When AgTaO₃ (space group R-3c, rhombohedral) is calculated with r2SCAN+U, the formation energy is -2.32 eV/atom.
When Mg31GaAsSe31 (space group R3m) is calculated with HSEsol, the formation energy is -1.36 eV/atom.
When CrTi2VN4 (space group I-4m2) is calculated with r2SCAN meta-GGA, the formation energy is -1.49 eV/atom.
When Sr₅O₂(AsO₄)₂ (space group P42₁2, tetragonal) is calculated with HSE06 hybrid DFT, the formation energy is -2.35 eV/atom.
When Ho2ZrRe2Si3 (space group Cmcm) is calculated with r2SCAN meta-GGA, the formation energy is -0.69 eV/atom.
We ran r2SCAN+U+rVV10 on PdV₂O₆ (space group Pbam, orthorhombic) (treated as non-magnetic) and found that its formation energy is -1.79 eV/atom.
When Li2Sr2Mg2SiTeSe2 (space group P-3m1) is calculated with r2SCAN meta-GGA, the formation energy is -1.32 eV/atom.
We ran r2SCAN meta-GGA on Zr₃NbMoMnGe₃ (space group P2₁2₁2₁, orthorhombic) and found that its formation energy is -0.66 eV/atom.
We ran r2SCAN meta-GGA on Lu2Te3 (space group Fddd) and found that its formation energy is -1.56 eV/atom.
When (H₃O)Ti₂O₃(HF)F₃·2H₂O (space group P-1, triclinic) is calculated with r2SCAN meta-GGA, the formation energy is -2.00 eV/atom.
We ran r2SCAN meta-GGA on W₈TcSi (space group P4mm, tetragonal) and found that its formation energy is -0.03 eV/atom.
When CrW₆Mo₇Te₂₈ (space group P-6, hexagonal) is calculated with r2SCAN+rVV10, the formation energy is -0.20 eV/atom.